First-principles data

We ran HSE06 on r2SCAN geometries on an O atom (bonded to 1 Ga and 2 Zn; 3.43 Å from the defect) at an O vacancy (charge 0; the missing O was bonded to 1 Ga and 2 Zn; nearest metals Zn at 1.8 Å, Zn at 2.4 Å, Ga at 3.5 Å, Zn at 3.6 Å and Zn at 3.6 Å) in InGaZnO4 (amorphous) (remark: such values missed their lab check; a learned potential made the glass; it may ionize in a larger cell; includes a lasting rearrangement of the glass) and found that its ¹⁷O quadrupolar coupling constant C_Q is 4.48 MHz.